| formula | space group | case | theory | result |
|---|---|---|---|---|
| perovskite CaO3Sn | - | - | DFT-r2SCAN | lattice thermal conductivity along the most conductive direction at 300 K (BTE, r2SCAN) 7.10 W/mK |
| MnCo8 | I4/mmm | - | DFT-r2SCAN | principal plasma energy ratio ħω_p,mid/ħω_p,max 0.93; solar absorptance of a flat surface 33 %; luminous transmittance in daylight (10 nm film) 21 %; plasmonic quality factor −ε_1/ε_2 at 250 nm 0.79; reflectance at 250 nm 55 %; polarization-dependent reflectance difference (250 nm) 1 points |
| N3VZn2 | Cmc2_1, #36 | - | r²SCAN, from the elastic constants | compressional wave speed in the polycrystal 6.94 km s⁻¹; polycrystalline shear wave velocity v_s 3.52 km s⁻¹; Debye temperature θ_D calculated from elastic constants 521 K |
| LiGaSe2 | Pna21 | (120) surface | DFT-r2SCAN | surface energy γ 0.43 J m-2 |
| AgMgAlTe3 | Cm | - | r²SCAN+rVV10 | bulk elastic modulus 45 GPa |
| Sr3Co(CN)3 | P63/m | temperature: 300 | DFT-HSE06 | HSE06 κ_ph(300 K) along the crystallographic c axis from the Peierls–Boltzmann equation 2.67 W/mK |
| MgO3Sn | R3c, #161 | - | DFT-r2SCAN | crystallographic density D_x 5.71 g/cm^3; formation energy ΔE_cp relative to the most competing phases 5 meV atom⁻¹; cohesion energy 4.99 eV/atom |
| Rh4Si2Zn (101) surface | P4/mmm, #123 | - | DFT-r2SCAN | surface energy γ 1.99 J m-2 |
| Ag2PbSe2Te | Cmc2_1, #36 | - | HSE06+D3 | enthalpy of formation -0.06 eV/atom |
| Mg2O6SbSc | R3, #146 | - | Boltzmann equation in the hybrid HSE06 | ratio of coherences' conductivity κ_C to total lattice thermal conductivity at 300 K (Boltzmann equation, HSE06) 3.00 %; max/min LTC anisotropy at 300 K (DFT-HSE06 + BTE) 1.01; lattice thermal conductivity along the least conductive direction at 300 K (BTE, HSE06) 11.43 W/mK; average phonon broadening relative to mode frequency at 300 K from the BTE with the HSE06 hybrid functional 1.20 %; Tr(κ_ph)/3 at 300 K at the HSE06 level 11.5 W/mK |
| Mg4VO5 | C2/m | temperature: 300 | r²SCAN+U | four-phonon scattering fraction for heat-carrying modes at 300 K from the Boltzmann transport equation with r2SCAN+U 6.5 %; thermal-conductivity-weighted median phonon mean free path Λ_50 at 300 K (Boltzmann transport, r2SCAN with Hubbard U) 47.3 nm |
| Ag2CdS3SeSn | Cm, #8 | - | HSE06 with spin-orbit coupling where it matters, at 300 K | HSE06 hole DOS mass 1.05 m0 |
| Ba2FeO5Y | P2_1/c, #14 | - | r²SCAN+U | average volume per atom 16.7 A^3/atom |
| MgGaVO4 | P4122 | - | r²SCAN+U | elastic shear modulus 95 GPa; modulus of elasticity in tension 244 GPa |
| Cd7MgSe8 | F-43m, #216 | - | r²SCAN+rVV10 | average volume per atom 28.1 A^3/atom |
| CNi3 | R-3c, #167 | - | DFT-r2SCAN | principal plasma energy ratio ħω_p,mid/ħω_p,max 0.82; solar absorptance of a flat surface 43 %; luminous transmittance in daylight (200 nm film) 0.00 %; plasmonic quality factor −ε_1/ε_2 at 555 nm 0.00; reflectance at 555 nm 48 %; polarization-dependent reflectance difference (555 nm) 6 points |
| FeLa3O6 | Cmc2_1, #36 | - | DFT-r2SCAN | phonon mean-free-path at a normalised accumulated thermal conductivity of 0.5 at 300 K (Peierls–Boltzmann equation, r²SCAN) 46.4 nm; Γ_4ph/Γ_total of heat-carrying phonons at 300 K (r2SCAN, BTE) 6.3 % |
| BO6V3 (210) surface | Pnma, #62 | - | DFT-r2SCAN | work function Φ 4.38 eV |
| Fe3Ga4 | C2/m | (11-1) surface | DFT-r2SCAN | surface energy γ 1.45 J m-2 |
| Y2AgTe | Cmcm | (010) surface | DFT-r2SCAN | surface energy γ 0.31 J m-2 |
| O9Sr2V3 | Cc, #9 | - | DFT-r2SCAN | elastic shear modulus 40 GPa; modulus of elasticity in tension 105 GPa |
| Tl2CdGeTe4 | I-42m | (110) surface | DFT-r2SCAN | surface energy γ 0.16 J m-2 |
| 1T-ZrSe2 | P-3m1 | temperature: 300, mass of: Zr, mass: 183.8 | Boltzmann equation in r²SCAN+D4, with Zr's mass set to 183.8 | wave-like tunneling fraction of the lattice thermal conductivity at 300 K from the Boltzmann transport equation in r2SCAN with the mass of one element altered 1.07 %; Γ_4ph/Γ_total of heat-carrying phonons at 300 K (r2SCAN, BTE, mass of one element changed) 6.5 %; phonon MFP at 50% κ_L accumulation at 300 K from the r2SCAN BTE with the atomic mass of one element modified 60.3 nm; a-axis lattice thermal conductivity κ_lat at 300 K with mass substitution on one element (r2SCAN, phonon BTE) 8.54 W/mK; κ_l,b (300 K, BTE, r2SCAN, mass substitution on one element) 8.54 W/mK; phonon thermal conductivity in the c direction at 300 K from the BTE with r2SCAN force constants and one element assigned a different mass 1.56 W/mK |
| Ga4GeSb2Se | I-4, #82 | temperature: 600, bands: hse06, carriers: electrons, doping: 19 | r²SCAN's bands fitted to HSE06's (with spin-orbit coupling) | input bandgap (HSE06+SOC) 0.71 eV |
| AlO4Pt | I4_1md, #109 | - | DFT-r2SCAN | largest site-resolved magnetic moment 0.28 μB; saturation magnetic polarisation J_s 0.20 T; energy of the lowest non-ferromagnetic order relative to the ferromagnetic state 19 meV per magnetic atom |
| As4HgMgSn2 | I-4, #82 | - | DFT-r2SCAN | r2SCAN electron-phonon coupling constant λ at a doping of 0.05 holes per atom 0.277; r2SCAN logarithmically averaged phonon energy ħω_log at a doping of 0.05 holes per atom 9.2 meV; T_c (anisotropic, r2SCAN, 0.05 holes/atom) 0.0 K; r2SCAN superconducting transition temperature at a doping of 0.05 holes per atom 0.0 K |
| HfSi2O6 | P42/mnm | - | DFT-r2SCAN | crystallographic density D_x 6.56 g/cm^3; formation energy ΔE_cp relative to the most competing phases 304 meV atom⁻¹; cohesion energy 6.64 eV/atom |
| InScTe3 | Cmc2_1, #36 | - | DD-r²SCANH with spin-orbit coupling | theoretical E_g 1.11 eV |
| LiPS4Zn | I-4, #82 | - | strained cells' levels (r²SCAN, without spin-orbit coupling) | deformation potential constant for holes 0.5 eV |
| Pb2Y | Cmcm, #63 | - | DFT-r2SCAN | elastic shear modulus 32 GPa; modulus of elasticity in tension 80 GPa |
| RbTlHfSe3 | P21/m | - | r²SCAN+rVV10 | crystallographic density D_x 6.70 g/cm^3; formation energy ΔE_cp relative to the most competing phases 1 meV atom⁻¹; cohesion energy 4.29 eV/atom |
| AgFHgTe | Pmma, #51 | - | an optimally tuned hybrid (PBE-based) | optimally tuned α_SR 30.6 %; position variance ⟨r²⟩ − ⟨r⟩² of the tuning Wannier function 3.27 Å² |